Simulation summary

Ga₄NP₂Sb [Pm] | r2SCAN | near-Fermi-level density of states (DOS, window half-width ≈ 0.2 eV): 0.132 states/eV per atom
2H-SiC, started as wurtzite | PBEsol | density: 3.220 g/cm³ | average nearest-neighbour interatomic distance: 1.883 Å | lattice parameter a: 3.076 Å | c-axis lattice parameter: 5.048 Å | shortest interatomic distance involving Si: 1.883 Å [observed: density 3.18 g/cm³ (α (2H), single crystal, whiskers), a = 3.08, c = 5.05 Å (2H (wurtzite))]
Rb₂ZnGeSe₄ [P4₂/mcm] | PET-OMAD-S (machine-learned potential) | volume per atom: 26.2 Å³/atom
HgZn4SeTe4 [Cm], at 6 GPa | PBEsol | volume per atom: 25.4 Å³/atom
Cs₄HgP₂ [R3̄m] | vdW-DF-cx | formation energy per atom: -0.56 eV per atom
Y₄BSeS₂ [Imma], Imma order with 46% unlike pairs | r2SCAN+SOC | near-Fermi-level density of states (DOS, window half-width ≈ 0.4 eV): 0.277 states/eV per atom
NaAlGeSe4 [I-4], on the lattice of AgAlGeSe4 | r2SCAN | calculated band gap Eg: 2.22 eV
La₂Pd₄Al₃Si [P4̄m2], +2.4% biaxial strain in the (100) plane | LDA | calculated band gap Eg: 0.00 eV